Simulation summary

| Compound | Symmetry | Theory | Remark | Formation energy referenced to the C2 phases of ZnC₄H₄S₄ and ZnC₄H₄Se₄ [meV atom⁻¹] |
|---|---|---|---|---|
| monoclinic ZnC₄H₄Se₂S₂ | C2 | HSE06 | doubtful: it includes the strain energy of another functional's geometry | 2.562 |